{"compound": "LuOSi", "space_group": "R-3m, no. 166", "method": "DFT-r2SCAN", "calculated smallest direct gap [eV]": 1.278}